Simulation summary

AlAsIn4Sb4 (#99) by r2SCAN meta-GGA => DOS near EF (about ±0.2 eV) 0.421 states/eV per atom